DFT results

* Ti2VO4 in Fdd2, temperature: 900, grain: 50: Boltzmann equation in r2SCAN+U (remark: without scattering by spins) average lattice thermal conductivity at 900 K from the Boltzmann transport equation with r2SCAN+U 3.53 W/m-K, lattice thermal conductivity along the least conductive direction at 900 K (BTE, r2SCAN+U) 2.87 W/m-K, ratio of κph along the most conductive direction to that along the least conductive (900 K, Boltzmann equation, r²SCAN+U) 1.51, orientationally averaged lattice thermal conductivity κ_lat including grain-boundary scattering (d = 50 nm, T = 900 K, r²SCAN+U, BTE) 2.80 W/m-K